Simulation summary

According to r2SCAN meta-GGA, Rb2LiIrI4Br2 [C2/m] has an atomic volume of 35.7 Å³ per atom.
At the r2SCAN meta-GGA level, Ac3LuO6 [Cm] shows an atomic volume of 17.4 Å³ per atom.
According to MACE-MPA-0 (machine-learned potential), PbTa2O6 [C2/m] has an atomic volume of 15.4 Å³ per atom.
According to r²SCAN+D3(BJ), W3MoS3Se5 [P3m1] (+1% biaxial strain in the (0001) plane) has an atomic volume of 19.8 Å³ per atom.